Computed values

Formula; Space group; System; Method; Remark; Result
gas-phase dissociation In(Me-amd)⁺ → In⁺ + Me-amd; -; Me-amd: N,N'-dimethylacetamidinato; ωB97M-V//ωB97X-D3(BJ); not checked against measurements; ΔE_diss(0 K) 1.97 eV
gas-phase dissociative ionization e⁻ + HfI(NMe2)3 → HfI(NMe2)2⁺ + NMe2 + 2 e⁻; -; -; PBE0-D3(BJ)//ωB97X-D3(BJ); not checked against measurements; reaction threshold energy from thermochemistry at 0 K 10.04 eV
splitting of Al(C₂H₅)Br₂* into AlBr₂* and C₂H₅* on the Al₃Ta(110) surface with aluminum as the outermost layer; -; -; RPBE//rev-vdW-DF2; this method puts whole depositions too far uphill; energy change of the surface reaction, each species adsorbed on its own 0.44 eV
methylated amorphous SiO2 (a model of SiOCH), with 2.8 Si-CH3 and 1.4 OH per nm²; -; "reaction PhPO3H2 → C6H6O3P* + H* (by O-H scission, opening one of the surface's Si-O bonds; PhPO3H2 = phenylphosphonic acid), 1.45 nm² cell"; ωB97M-V//r²SCAN+rVV10; "not checked against measurements; one patch of a glass that a learned potential made; the slab may have a lower form"; reaction energy to the adsorbed products, relative to the separated reactants -0.62 eV
IrH(CO)₃* + H* → Ir(CO)₃* + H₂* on IrAl(110) (Al/Ir termination); -; -; optB88-vdW//rev-vdW-DF2; this method puts whole depositions too far uphill; energy change of the surface reaction, each species adsorbed on its own 0.53 eV
a Si dangling bond (backed by two C and one N) near the interface of nitrided SiO2 on 4H-SiC(11-20); -; 0.6 Å into the 4H-SiC from interface 2, total charge 0, reaction: Si• + H2 → Si-H + H; RPBE; "one path at one site in one model; a doubtful saddle; no saddle lies above both ends; the same calculation in HSE06 missed its lab check"; transition-state energy, ETS, with the bare neutral dangling bond and H₂ in the gas phase as the energy zero 1.34 eV
zinc-blende GaAs; F-43m; C on Ga's site, charge +1, no free-carrier scattering; HSE06 (partly with r²SCAN force constants) + T-matrix and Boltzmann transport; "the same calculation in r2SCAN missed its lab check on dopants that give free carriers; the defect's scattering is probably a little low"; "phonon thermal conductivity at room temperature and a defect density of 1 × 10¹⁷ cm⁻³ 46.2 W/m·K; κ_lat(300 K) at a defect concentration of 1×10¹⁸ cm⁻³ 45.9 W/m·K; κph (T = 300 K, n_def = 1 × 10¹⁹ cm⁻³) 43.4 W/m·K; lattice thermal conductivity κL (300 K, 1e20 defects/cm³) 31.8 W/m·K; κL at room temperature with 1 × 10²¹ defects/cm³ 15.8 W/m·K"
the gas-phase dissociative ionization e⁻ + Al(SiCl3)Cl2 → Al(SiCl3)Cl + Cl⁺ + 2 e⁻; -; -; CCSD(T)//ωB97X-D3(BJ); not checked against measurements; reaction threshold energy from thermochemistry at 0 K 17.86 eV
the reaction SiH2F* → SiHF* + H* on Ru/Si-terminated CsCl-type RuSi(110); -; -; RPBE//rev-vdW-DF2; not checked against measurements; energy change of the surface reaction, each species adsorbed on its own 0.28 eV
aqueous cleavage of the Ti-N bond of Ti(OH)3-NHTi(OH)3 (a cluster model of the oxidised surface of a nitride of Ti) by two HF; -; 3 additional explicit water molecules, 1 M preassociated etchant, incoming ligand binds to the metal first; ωB97M-V/SMD//B3LYP-D4; "this method missed its lab check; rough, as its top isn't a saddle; the metal has fewer neighbors than in many solids, so may react far more easily than its film; the metal may hold too few waters; ωB97M-V's barriers on metals are below measured ones; forms with a further bridge, which can be much lower, were left out"; "contribution of the gas-phase electronic energy to Δ‡G at T = 25 °C 4.5 kJ/mol; implicit solvation contribution to the free energy barrier at 25 °C 40.6 kJ/mol; zero-point vibrational energy (ZPVE) contribution to the Gibbs energy of activation at 25 °C -5.1 kJ/mol; thermal enthalpy term ΔH‡_therm of the Gibbs energy of activation at 25 °C -0.8 kJ/mol; entropic component of the activation free energy (−TΔS, 25 °C) 2.2 kJ/mol"
scandium–xenon neutral-atom pair in isolation; -; lowest-lying electronic state obtained; scalar-relativistic r²SCAN; -; "highest occupied orbital eigenvalue εH at 3.25 Å -3.37 eV; highest occupied orbital eigenvalue εH at 3.5 Å -3.46 eV; highest occupied orbital eigenvalue εH at 3.75 Å -3.53 eV"
NbI₄(ads) on NbSi₂(101̄2) with Si termination; -; -; rev-vdW-DF2; "this method missed its lab check; the surface itself rearranges"; "adsorbate binding energy (negative = attractive) -4.17 eV; formation energy relative to Nb(s), HI(g) and H₂(g) -6.57 eV"
dissociation of SiCl₃N(C(CH₃)(NCH₃))(CH₃)* into SiCl₂N(C(CH₃)(NCH₃))(CH₃)* and Cl* on Si-terminated CoSi₂(111); -; -; harmonic transition-state theory on rev-vdW-DF2; "this method missed its lab check on barriers; a lower, chelated state may have been missed; the saddle is mainly another motion than the bond's breaking"; "log10(k1/s⁻¹), forward step, T = 200 °C 5.0; log10(k1/s⁻¹), forward step, T = 300 °C 6.5; log10(k1/s⁻¹), forward step, T = 400 °C 7.6"
Sn substituting for one Ni atom at a depth of 1.7 Å in Ni/Si-terminated NiSi(111); -; b < a < c setting, Sn relaxes off-site; RPBE on rescaled rev-vdW-DF2 geometries; "the same calculation in rev-vdW-DF2 missed its lab check on pure metals; metastable, as the impurity lies over 1 eV lower away from the site"; substitution energy (Sn taken from solid α-Sn, Ni returned to ferromagnetic solid Ni) 2.73 eV
gas-phase dissociative electron attachment e⁻ + EtOH → CH2OH⁻ + CH3; -; parent molecule: ethanol; r²SCAN-D4//ωB97X-D3(BJ); not checked against measurements; reaction threshold energy from thermochemistry at 0 K 3.75 eV
bare (101̄0) surface of GaN; -; etch step CH3Cl(g) → CH3 (on 1 N) + Cl (on 1 Ga) (CH3Cl breaking its C-Cl bond), computational cell spanning 0.99 nm² in the surface plane; r²SCAN+rVV10; -; "vacuum-referenced highest occupied eigenvalue of the slab prior to the step -5.88 eV; lowest unoccupied level of the slab relative to the vacuum level before reaction -3.96 eV; difference in outward supercell dipole between the transition state and the starting surface (TS minus surface) 0.13 e Å"
amorphous HfO₂ with 6.7 OH per 100 Å² of surface; -; "(cyclopentadienyl)tris(dimethylamido)hafnium adsorbed on a full inhibitor layer of butanethiol (bound by BuSH + OH* → C4H9S* + H2O; 3.3 per nm²), cell footprint 1.19 nm²"; transition-state theory on r²SCAN+rVV10; "not checked against measurements; one patch of a glass that a learned potential made; with estimated vibrations"; "activation energy of non-dissociative desorption at 250 °C (Arrhenius) 0.73 eV; log10 of the pre-exponential for desorption of the adsorbed molecule without reaction, in s⁻¹, at 250 °C 19.1; log10 of the molecular desorption rate constant in s⁻¹ at 150 °C 10.4; log10 of the molecular desorption rate constant in s⁻¹ at 250 °C 12.1"
monoclinic ZrO2; P21/c; Ti on Zr's site, charge -2, spin 1, about C1 symmetry, nucleus: O with 3 Zr at 2.11 to 2.20 Å and 1 Ti at 2.26 Å, 2.26 Å from the atom with the most spin; r²SCAN on HSE06 geometries; -; "¹⁷O quadrupole coupling constant -0.51 MHz; net spin within the atom's Voronoi cell 0.036 electrons"
Al₂Ca intermetallic; Fd3̄m; 0.2 at.% Al-rich; PBEsol + transition-state theory with r²SCAN vibrations; "the same calculation in r2SCAN missed its lab check on diffusion in compounds; a lower path may exist"; "activation energy for net-transport (not tracer) diffusion of Al at 300 °C 2.50 eV; log₁₀(D / cm² s⁻¹) for net Al transport at 100 °C (non-tracer) -31.5; log₁₀(D / cm² s⁻¹) for net Al transport at 300 °C (non-tracer) -21.8; log₁₀(D / cm² s⁻¹) for net Al transport at 400 °C (non-tracer) -18.5"
amorphous InGaZnO_x (In/Ga/Zn molar ratio 1/1/2); -; O atom (bonded to 2 Ga and 2 Zn at 1.84 to 2.24 Å), no defects, quench #4; HSE06 on r²SCAN geometries; "such values missed their lab check; a learned potential made the glass"; nuclear quadrupole coupling constant C_Q of ¹⁷O -3.26 MHz
reaction MoOCl4* + SiCl3* → MoOCl3* + SiCl4* on Si-terminated hexagonal MoSi2(10-11); -; -; harmonic transition-state theory on rev-vdW-DF2; "this method missed its lab check on barriers; further bonds break past the saddle"; "log10 of the forward reaction rate per site in s⁻¹ at unit coverages and 200 °C 4.2; log10 of the forward reaction rate per site in s⁻¹ at unit coverages and 300 °C 5.8; log10 of the forward reaction rate per site in s⁻¹ at unit coverages and 400 °C 6.9; log10 kb (s⁻¹ per site, unit coverages) at 300 °C 4.6"
a Si vacancy near the interface of SiO2 on Si(110); -; 2.9 Å into the Si from interface 1, at a site bonded to 4 Si; TASK; "one site in one model; a nearby site is lower; a lower state of another sort isn't counted; the same calculation in HSE06 missed its lab check"; "disproportionation energy U_eff for 2 D^q → D^(q+1) + D^(q−1), q = 0 0.82 eV; disproportionation energy U_eff for 2 D^q → D^(q+1) + D^(q−1), q = -1 0.36 eV"
amorphous indium-zinc oxide (1:3 In:Zn); -; "Zn atom (bonded to 4 O; 3.82 Å from the defect) at an O vacancy (charge 0; the missing O was bonded to 1 In and 3 Zn; nearest metals Zn at 1.6 Å, Zn at 1.8 Å, In at 1.9 Å, Zn at 3.1 Å and Zn at 3.2 Å)"; LAK on r²SCAN geometries; "such values missed their lab check; a learned potential made the glass; it may ionize in a larger cell"; QCC C_Q for Zn-67 -17.2 MHz
amorphous TiO₂ with 4.1 OH per 100 Å² of surface; -; "reaction MoCl5 → MoCl4* + Cl* at a full inhibitor layer of (dimethylamino)trimethylsilane (bound by SiMe3(NMe2) + H* → SiC3H9* + C2H7N; 3.4 per nm²), lateral cell area 1.46 nm², under 10 Pa of gas"; transition-state theory on rev-vdW-DF2//r²SCAN+rVV10; "not checked against measurements; from a constrained structure, not a true saddle; one patch of a glass that a learned potential made; the top may be a constrained point on the way into the layer; with estimated vibrations"; log10 of the first-order rate constant for reaction of the adsorbed species, in s⁻¹, at 400 °C 5.7